Computed values

Crystal & Space group & Case & Method & Remark & Result \\
\hline
Lu2CAt2 & P-3m1 & sheet, 3 layers & HSE06+D3 & - & electron affinity 3.98 eV \\
Ni$_8$Pt$_3$Fe & P2/m & neutral Fe antisite on the Pt site (FePt) (next to 2 Fe and 10 Ni), 24-atom supercell, referenced to the pure elements & r²SCAN+rVV10 & - & defect formation energy 0.42 eV \\
SnAg$_2$BeSe$_4$ & I$\bar{4}$ & - & N12-SX & - & computed band gap 1.37 eV \\
ZnPdNiLa$_2$ & Cm & - & PBEsol & - & density 8.095 g/cm³; mean distance to the nearest neighbour 2.727 Å; mean distance from Ni to its 10 nearest neighbours 2.895 Å; mean distance from Pd to its 10 nearest neighbours 2.912 Å \\
Ti6Ni2N & C2/m & (100) surface, 5.0 Å film & LDA & - & work function 4.52 eV \\
ZnPbSeTe & P3m1 & free-standing 2D crystal, 2 layers thick & SOGGA & doubtful & electron affinity 4.82 eV \\
Al$_2$Ag$_2$La & I4/mmm & - & PBEsol & - & energy of formation -0.37 eV/atom \\
NiMnS$_4$ & - & As substituting for S (AsS) (next to 1 Mn and 2 Ni) in a sheet, on 1 of 24 sublattice sites & HSE06 & doubtful & ionization energy 5.93 eV \\